First-principles data

r2SCAN gives an In atom (bonded to 6 O; 3.36 Å from the defect) (the lower in shift of 2 such) at an O vacancy holding two H (charge 0; as two H on metals; the missing O was bonded to 2 Ga and 1 Zn; nearest metals Ga at 1.9 Å, Zn at 2.1 Å, Ga at 2.2 Å, In at 3.4 Å and Ga at 3.7 Å) in InGaZnO₄ in a low-density amorphous state at 5.24 g/cm³ (remark: not checked against measurements; a learned potential made the glass; with the core hole its sign may differ) an initial-state In 1s core-level shift (CLS) from the mean In binding energy in the defect-free film of -0.40 eV and a defect-induced initial-state shift in the In 1s binding energy of the same atom of 0.00 eV.